DFT results

| Crystal | Symmetry | Case | Theory | Remark | Result |
|---|---|---|---|---|---|
| cubic In2O3 (space group Ia-3) in which Hf replaces 1.56% of the In atoms (4.8×10²⁰ cm⁻³) | - | neutral dopant in a periodic supercell, site coordinated by 6 O, undoped r2SCAN lattice parameters, site symmetry 2, without SOC | TASK on r2SCAN geometries | not checked against measurements; another form is close in energy, and other methods may prefer it | folding-corrected band slope dE/dk at the Fermi surface relative to the undoped band's 0.99; retained spectral weight (unfolded band, Fermi surface) 99 %; Hf-projected weight of the band at E_F 0.3 %; Fermi-surface band character from the original atom on the dopant site, before substitution 0.9 % |
| H2O adsorbed on Ru(10-15) precovered with 1.2 dmpd per nm² | - | 1.69 nm² cell, dmpd: 2,4-dimethylpentadienyl | RPBE//rev-vdW-DF2 | the same calculation in rev-vdW-DF2 missed its lab check on clean surfaces; the clean surface's cell may differ in width | coverage-induced change in adsorption energy from the clean surface (positive if weaker) 0.01 eV |
| bare hexagonal La2O3(0001) | - | ordered monolayer of the sulfonic acid C18H38O3S (R-SO3H → RSO3* + H*, R = octadecyl, H* on a surface anion), packing density 3.74 molecules/nm², 2 per supercell | optB88-vdW on rev-vdW-DF2 geometries | this kind of calculation missed its lab check; such changes were mostly too negative; includes a rearrangement of the surface | work function change upon coating (vacuum level shift, no band bending) -0.26 eV |
| Q³ α-cristobalite SiO2(101) surface (4.9 SiOH nm⁻²) | - | band of the Si-O stretch of OH bonded to Si (the lower in wavenumber of 2 such; one mode per cell) at the reacting site after the step Zn-O-H* + HfCl4 → Zn-O-HfCl3* + HCl (earlier: ZnMe2 binds at O-H and loses Me as CH4, then H2O replaces the grafted group's Me with OH, releasing CH4), simulation cell of 1.6 nm² | r2SCAN+rVV10 | such values missed their lab check in r2SCAN+rVV10; the product may have lower forms | harmonic vibrational wavenumber ν̃ 875 1/cm; harmonic vibrational frequency upon H-to-D isotopic substitution 874 1/cm |
| zinc-blende indium monophosphide | No. 216 | complex formed by antisite phosphorus on the indium sublattice and a magnesium substitutional on indium, in the q = +1 charge state | DFT-r2SCAN | such values missed their lab check, which had only other elements; one k-point can split like atoms by about 0.3 eV | initial-state P 2p core-level binding energy shift relative to the pristine crystal for an atom 1.3 Å from the defect center 0.78 eV; initial-state P 2p core-level binding energy shift relative to the pristine crystal for an atom 2.1 Å from the defect center 3.36 eV; initial-state P 2p BE shift vs. the perfect crystal (avg. of 2 atoms, 3.0 Å from defect center) 1.10 eV; initial-state P 2p BE shift vs. the perfect crystal (avg. of 2 atoms, 3.3 Å from defect center) -0.29 eV; initial-state In 3d BE shift vs. the perfect crystal (avg. of 2 atoms, 3.5 Å from defect center) 0.36 eV; initial-state In 3d BE shift vs. the perfect crystal (avg. of 2 atoms, 3.6 Å from defect center) 0.42 eV |
| hydrogen-terminated Si(001)-2×1 surface | - | reaction GeH3(g) + H* → GeH4(g) (abstraction by a radical) at a surface Ge atom next to Ge, simulation cell of area 2.36 nm² | HSE06-D3(BJ)//r2SCAN+rVV10 | not checked against measurements | energy of the separated products relative to the separated reactants -0.55 eV; pre-desorption reaction energy E_rxn (vs. separated reactants) -0.86 eV; gaseous product desorption energy 0.31 eV |
| (-111)-oriented monoclinic HfO2 after surface hydroxylation (2.3 × 10¹⁴ terminal and 2.3 × 10¹⁴ bridging OH groups/cm²) | - | O atom (in C5H13O2Si; bonded to C and Si, and to Hf of the surface; one of 2 alike) of the adsorbed product of the step O-H* + Si(nPr)(OMe)3 → O-Si(nPr)(OMe)2* + MeOH, surface concentration Γ = 0.76 nm⁻² | PBEsol ΔSCF on r2SCAN+rVV10 geometries | not checked against measurements; the product may have lower forms | core-level O 1s binding-energy shift (relative to O bonded to C and Si in gaseous Si(nPr)(OMe)3) -0.49 eV |
| pre-reaction complex of the gas-phase protolysis TiCl4 + CH3C(O)OH → Ti(CH3C(O)O)Cl3 + HCl | - | singlet spin state | r2SCAN-D4//ωB97X-D3(BJ) | not checked against measurements | enthalpy relative to the separated reactants at 298 K -49.7 kJ mol⁻¹ |
| reaction Co(tmeda)Cl2* → Co(CH3N(CH3)CH2CHN(CH3)CH3)Cl2* + H* on Si-terminated CoSi2(111) | - | tmeda: tetramethylethylenediamine | optB88-vdW//rev-vdW-DF2 | this method puts whole depositions too far uphill; a bond is so stretched that an adsorbate may be little more than its pieces | ΔE of reaction with adsorbates at infinite separation -0.04 eV |
| Li diffusion along the Σ11 [1-10] symmetric tilt boundary with a (113) boundary plane in fcc Rh | - | - | DFT-r2SCAN | this method missed its lab check | diffusion barrier of the Li_RhV_Rh pair along [1-10] 1.06 eV; diffusion barrier of the Li_RhV_Rh pair along [33-2] 1.79 eV; migration activation energy E_m of interstitial(cy) Li parallel to [1-10] 2.03 eV; migration activation energy E_m of interstitial(cy) Li parallel to [33-2] 2.18 eV |
| zinc-blende ZnTe | - | antimony substitutional on zinc, total spin moment of 1 μB in the 0 charge state and 0 μB in the -1 charge state | DFT-r2SCAN | one vibration describes it poorly; such barriers missed their lab check, and real ones can be far lower | classical barrier to electron trapping by the defect in charge state 0, from configuration-coordinate curves 0.02 eV; nonradiative electron capture barrier in the Marcus approximation, charge state 0 before capture 0.01 eV; classical activation energy for hole capture at charge -1, from the CC diagram 2.03 eV; Marcus barrier height for hole trapping at the defect with charge -1 0.26 eV |
| bare Cu(111) | - | reaction Cl* + SiH3* → SiH3Cl (ligand's removal by a reducing agent's fragment; following SiH3Cl → SiH3* + Cl*; the grafted Si is bonded to three Cu of the surface), 0.88 nm² cell | r2SCAN+rVV10 | - | d(Si–Cl) at the TS (bond formed) 2.69 Å; TS bond length r(Si–Cu), shortest of 3 bonds broken in the reaction 2.29 Å; TS bond length r(Si–Cu), longest of 3 bonds broken in the reaction 2.46 Å; TS bond length r(Cl–Cu), shortest of 3 bonds broken in the reaction 2.28 Å; TS bond length r(Cl–Cu), longest of 3 bonds broken in the reaction 3.48 Å; d(H–Cu) at the TS (bond cleaved) 1.66 Å |
| BAs (space group F-43m) doped with Zn to 1.1×10²¹ cm⁻³ (3.12% substitution of B) | - | periodically doped with neutral impurities, r2SCAN cell parameters from before doping, excluding SOC | LAK on r2SCAN geometries | not checked against measurements | hole–dopant scattering potential (rms matrix element × cell volume) for states 0.66 Å⁻¹ apart and 0.48 eV from the band edge 120 eV Å³ |
| gold | No. 225 | scandium diffusion by exchange with a vacancy, replacing gold, with a gold-site vacancy as its partner | optB86b-vdW on r2SCAN geometries | not checked against measurements | 3D migration barrier 0.96 eV; maximum saddle-point energy of the dopant-moving jumps, with the lowest dopant–vacancy pair as zero 0.96 eV; solute–vacancy binding energy (positive = attractive) 0.02 eV |
| polar orthorhombic (Pca21) Hf0.5Zr0.5O2 with Ba on 3.12% of the cation sites and compensating vacancies on 1.56% of the O sites | - | (001)-oriented film at +1% epitaxial strain, biaxial, one Zr16Hf15BaO63 special quasirandom structure, uniform switching through the Pbcm phase, oxygen ions passing through the cation planes | r2SCAN+rVV10 | - | volume per cation at the transition state 33.41 Å^3; calculated electronic band gap (at the transition state) 3.82 eV |
| SiH3CH3 on CH3-covered, Si-terminated NiSi2(111) (CH3 coverage 5.2 nm⁻²) | - | A = 1.15 nm² | optB88-vdW//rev-vdW-DF2 | the same calculation in rev-vdW-DF2 missed its lab check on clean surfaces | adsorption energy E_ads (negative = bound) -0.37 eV; coverage-induced change in adsorption energy from the clean surface (positive if weaker) -0.03 eV |
| wurtzite aluminium nitride | No. 186 | complex formed by a zinc substitutional on aluminum and a carbon substitutional on nitrogen, charge -1, spin 1/2, about C3v symmetry, nucleus: C with 3 Al at 1.91 Å and 1 Zn at 2.12 Å, part of the defect and with the most spin | DFT-HSE06 | - | smallest-magnitude principal component of the carbon-13 HFC tensor -28.8 MHz; ¹³C hyperfine principal value A_2 (intermediate in magnitude) -28.8 MHz; principal ¹³C hyperfine coupling constant of largest magnitude 128 MHz; core-polarization correction to the ¹³C Fermi-contact hyperfine coupling -58.6 MHz |
| dissociation of adsorbed acac into adsorbed CH3C(O)CHC(CH2)O and H on Ir(100) | - | acac: acetylacetonate | optB88-vdW//rev-vdW-DF2 | the same calculation in rev-vdW-DF2 missed its lab check | energy barrier for the surface reaction from the adsorbed initial state 0.62 eV |
| beta-gallium sesquioxide | - | complex formed by a missing gallium atom and a magnesium substitutional on gallium, Ga sites: CN = 4 to O, d_avg = 1.84 Å, and CN = 6 to O, d_avg = 2.00 Å, M = 2 μB (q = -2), 1 μB (q = -3), metastable at q = -2 | DFT-r2SCAN | the pair isn't bound at some charges; an unsure charge correction; the host also self-traps holes; its two charges lie on unlike sites; such barriers missed their lab check, and real ones can be far lower | Marcus barrier height for hole trapping at the defect with charge -3 0.03 eV |
| reaction TiCpCl3* → TiCl3* + (Cp)* on Al-terminated γ-TiAl(110) precovered with 7.3 Cl per nm² | - | A = 1.37 nm² | harmonic transition-state theory on optB88-vdW//rev-vdW-DF2 | the same calculation in rev-vdW-DF2 missed its lab check on clean surfaces' barriers; the surface itself rearranges; the program warned about an electronic state; counts from the reactant's rearranged layer; the search may have missed a lower arrangement of the layer; may include a further rebuilding of the surface; the layer is metastable; a lower path may have been missed; only an estimate, as no saddle converged; may be too fast, as any rise to the separated fragments isn't counted | log10(s_r) at 300 °C, with s_r the reactive sticking coefficient without blocking by the layer -15.8 |
| (0001) surface of LaF3 | - | ligand transfer F* + HfCl4 → Cl* + HfFCl3, which hands Cl to a top La atom (originally bonded to 9 F), cell area 1.33 nm² | r2SCAN+rVV10 | - | Cl-La distance of the newly formed bond in the product 2.92 Å |
| monoclinic zirconium(IV) oxide | - | complex formed by the fluorine interstitial and a fluorine substitutional on oxygen, charge +1, spin 1/2, on the O site with 3 Zr at a mean 2.09 Å, about C1 symmetry, nucleus: O with 3 Zr at 2.06 to 2.16 Å, 2.45 Å from the atom with the most spin | r2SCAN on HSE06 geometries | in a test radical the isotropic part was over 25% off the all-electron value | a_iso(¹⁷O) -26.9 MHz; anisotropic part b of the ¹⁷O hyperfine interaction (A∥ = a_iso + 2b) -20.0 MHz |
| Ni2Al3(10-11) surface reaction Al(CH2CHCH2)(N(CH3)2) → Al(CH2CHCH2) + N(CH3)2 (Al termination, all species adsorbed) | - | - | harmonic transition-state theory on RPBE//rev-vdW-DF2 | - | log10(k_1/s⁻¹), forward step, T = 200 °C 5.2; log10(k_1/s⁻¹), forward step, T = 300 °C 6.6; log10(k_1/s⁻¹), forward step, T = 400 °C 7.6; log10 of the reverse rate constant in s⁻¹ at 300 °C, per site at unit coverages 7.0 |
| vacancy-compensated Mg-doped HfO2 (monoclinic, P21/c) with 6.25% Mg on cation sites and 3.12% vacancies on O sites | - | lattice-matched to the polar phase's (001) plane under -2% biaxial strain, own minimum-energy orientation, cation disorder from a single Hf30Mg2O62 SQS | DFT-r2SCAN | not checked against measurements | calculated electronic band gap (counting any defect levels) 4.37 eV |